MnS (P63/mmc), -3.6% uniaxial strain along [0001] | GGA-PBE | net magnetic moment 0.00 μB/atom
BaSeS (Cc) | PBE+D3(BJ) | lowest optical phonon at the zone centre (negative if imaginary) 54.51 cm⁻¹